Calculated properties

r²SCAN predicts that the (11-20) surface of AgAuPdSn (P3m1) (9.2 Å film) has a surface energy of 0.6 J/m².
r²SCAN gives SnCaSr(110) (F-43m) (16.3 Å film) a surface energy of 0.6 J/m².
PET-OMAD-S (machine-learned potential) gives In5ZnRh2(001) (P42/m) (10.7 Å film) a surface energy of 1.3 J/m².
GGA-PBEsol gives HfTlS2Cl(001) (P21/m) (8.4 Å film) a surface energy of 0.1 J/m².
HSE predicts that CoRu5Nb4(100) (C2/m) (13.3 Å film) (remark: doubtful: it includes the strain energy of another functional's geometry) has a surface energy of 3.0 J/m².
MACE-MPA-0 (machine-learned potential) gives AuRuNb(100) (Cmcm) (6.1 Å film) a surface energy of 1.7 J/m².
GGA-PBEsol gives HfCuTlS3(110) (Cmcm) (7.1 Å film) a surface energy of 0.5 J/m².
r²SCAN predicts that Al5Ni2TaTi2(100) (P4/mbm) (8.6 Å film) has a surface energy of 1.7 J/m².
HSE gives the (110) surface of Ta2Sn (I4/mmm) (10.0 Å film) (remark: doubtful: it includes the strain energy of another functional's geometry) a surface energy of 1.8 J/m².
HSE gives the (110) surface of Ti3CuZn2 (P4/mmm) (5.9 Å film) (remark: doubtful: it includes the strain energy of another functional's geometry) a surface energy of 1.9 J/m².
GGA-PBEsol predicts that IrNa2O4(001) (C2/m) (10.4 Å film) has a surface energy of 0.4 J/m².
GGA-PBEsol gives BiZrHf(010) (Pnma) (7.8 Å film) a surface energy of 1.6 J/m².
optPBE-vdW gives the (11-20) surface of KBrF6 (R-3m) (3.8 Å film) (remark: doubtful: it includes the strain energy of another functional's geometry) a surface energy of 0.2 J/m².
r²SCAN gives ordered PbSe0.75Te0.25(100) (Imm2) (12.4 Å film) a surface energy of 0.1 J/m².
HISS gives ScSeS(110) (P-1) (11.5 Å film) (remark: doubtful: it includes the strain energy of another functional's geometry) a surface energy of 0.6 J/m².
r²SCAN predicts that the (110) surface of ScTi4Ir5 (P4/mmm) (4.2 Å film) has a surface energy of 2.1 J/m².
r²SCAN gives AgCoZr4(101) (P4/mcc) (8.3 Å film) a surface energy of 1.7 J/m².
EAM (force field) gives AlCu2Co2(10-11) (R-3m) (4.4 Å film) a surface energy of 1.7 J/m².
GGA-PBEsol predicts that Zn3CdSe2Te2(010) (Cm) (6.3 Å film) has a surface energy of 0.3 J/m².
r²SCAN gives Hf5Se4(110) (I4/m) (14.6 Å film) a surface energy of 0.7 J/m².
vdW-DF-C09 gives PtCa2O4(100) (Pbam) (14.3 Å film) (remark: doubtful: it includes the strain energy of another functional's geometry) a surface energy of 2.3 J/m².
HSE predicts that SnNi2Zr(110) (Fm-3m) (8.8 Å film) (remark: doubtful: it includes the strain energy of another functional's geometry) has a surface energy of 1.7 J/m².
MACE-MPA-0 (machine-learned potential) gives Ga2Si2O7(110) (C2/m) (4.8 Å film) a surface energy of 0.5 J/m².
SevenNet-l3i5 (machine-learned potential) gives the (010) surface of FeAsSe (P21/c) (14.5 Å film) a surface energy of 0.9 J/m².
DFT-LDA gives Al2CuAg2(010) (Imm2) (3.8 Å film) (remark: doubtful: it includes the strain energy of another functional's geometry) a surface energy of 1.4 J/m².
GGA-PBEsol gives Mo3V(010) (Immm) (6.5 Å film) a surface energy of 3.3 J/m².
DFT-LDA predicts that the (010) surface of HfGeN2O (Cc) (9.3 Å film) (remark: doubtful: it includes the strain energy of another functional's geometry) has a surface energy of 1.6 J/m².
PET-MAD-S 1.6+D3(BJ) (machine-learned potential) predicts that HfSe(100) (I41md) (8.8 Å film) has a surface energy of 1.7 J/m².
HSE gives NiIrCaP2(100) (I-4m2) (5.9 Å film) (remark: doubtful: it includes the strain energy of another functional's geometry) a surface energy of 1.0 J/m².
SevenNet-0 (machine-learned potential) predicts that a (100)-oriented surface of plutonium(III) oxyfluoride (PuOF) (P4/nmm) (3.9 Å film) has a surface energy of 0.6 J/m².
HSE predicts that ThPo2Br2(110) (C2/m) (11.8 Å film) (remark: doubtful: it includes the strain energy of another functional's geometry) has a surface energy of 0.2 J/m².
HISS gives MoTa2N3(010) (Pmc21) (8.9 Å film) (remark: doubtful: it includes the strain energy of another functional's geometry) a surface energy of 3.2 J/m².